Crystal & Space group & Method & Result \\
\hline
NbNi$_{8}$RhAl$_{2}$ & P4/mmm & r²SCAN & mean Nb Bader volume 11.7 Å3; mean Ni Bader volume 12.7 Å3; mean Rh Bader volume 15.3 Å3; mean Al Bader volume 5.3 Å3 \\
AcBeZrN$_{3}$ & P2$_{1}$/m & r²SCAN & mean Be Bader volume 1.6 Å3; mean Ac Bader volume 21.7 Å3; mean Zr Bader volume 10.9 Å3; mean N Bader volume 16.0 Å3 \\